Simulation summary

DFT (r2SCAN) predicts that Ta₁₆Ca₈O₃₁(001) surface (space group Pm) (remark: may be polar) has a surface formation energy of 1.3 J/m².

DFT (r2SCAN) predicts that Sc₃LiS₄(011̄8) surface (space group R3̄m) has a surface formation energy of 0.6 J/m².

DFT (r2SCAN) gives TiSi₂O₆(110) surface (space group C2/c) a surface formation energy of 0.7 J/m².

DFT (r2SCAN) gives TiPr₂N₃(101̄) surface (space group C2/c) a surface formation energy of 1.2 J/m².

DFT (r2SCAN) gives the (103) surface of WNiBe (space group Imma) (no spin) a surface formation energy of 3.3 J/m².

r2SCAN+rVV10 predicts that the (0001) surface of KSi2 (space group P-3m1) has a surface formation energy of 0.6 J/m².

DFT (r2SCAN) predicts that the (10-10) surface of Ba4Nb2O9 (space group P321) has a surface formation energy of 1.0 J/m².

DFT (r2SCAN) gives SnZnRb₂O₄(201) surface (space group Pca2₁) a surface formation energy of 0.6 J/m².

r2SCAN+rVV10 gives Cd₂Tl₆Br₃Cl₇(010) surface (space group Cm) a surface formation energy of 0.3 J/m².

DFT (r2SCAN) gives the (001) surface of La4O4TeSe (space group P4/mmm) (another cut) (remark: may be polar) a surface formation energy of 1.7 J/m².

r2SCAN+rVV10 predicts that Ba₄P₂S(131̄) surface (space group Cc) (remark: may be polar) has a surface formation energy of 0.7 J/m².

DFT (r2SCAN) gives spinel cobalt(II) chromite(100) surface (space group Fd3̄m) a surface formation energy of 1.8 J/m².

DFT (r2SCAN) gives Mo₃Ta₂Mg₂N₈(134) surface (space group Cmcm) a surface formation energy of 2.5 J/m².

DFT (r2SCAN) predicts that the (100) surface of TbS2 (space group P21/c) has a surface formation energy of 0.6 J/m².

DFT (r2SCAN) gives Ca₄Ga₆O₁₄(112) surface (space group Cmc2₁) (remark: perhaps lowered by a distortion) a surface formation energy of 1.2 J/m².

DFT (r2SCAN) gives ThSc₈La₇O₂₄(110) surface (space group Pm) a surface formation energy of 1.2 J/m².

DFT (r2SCAN) gives InPt(202̄1) surface (space group P6/mmm) a surface formation energy of 1.2 J/m².

DFT (r2SCAN) gives cadmium niobate(112) surface (space group I4̄2d) (remark: may be polar) a surface formation energy of 1.1 J/m².

DFT (r2SCAN) gives Ti₃ScN₂(101̄1) surface (space group P6₃/mmc) a surface formation energy of 2.0 J/m².

DFT (r2SCAN) predicts that CrCa₂O₄(101) surface (space group Pbam) has a surface formation energy of 0.7 J/m².

DFT (r2SCAN) predicts that IrY(010) surface (space group Cmcm) has a surface formation energy of 1.2 J/m².

DFT (r2SCAN) gives AlZr₂GeSi₂(001) surface (space group Amm2) a surface formation energy of 1.8 J/m².

r2SCAN+rVV10 gives hexagonal close-packed xenon(112̄1) surface a surface formation energy of 0.1 J/m².

r2SCAN+rVV10 gives In₈As₇PS₃₂(001) surface (space group P4̄) a surface formation energy of 0.4 J/m².